First-principles data

We ran r2SCAN+D3(BJ)+SOC on Al3 Bi4 Ga2 P1 (R3m, No. 160) and found that its formation energy is -0.02 eV/atom.
We ran SCAN on ordered Mg$_{0.5}$Hg$_{0.5}$O (Pmmn, No. 59) (remark: doubtful: it includes the strain energy of another functional's geometry) and found that its formation energy is -1.56 eV/atom.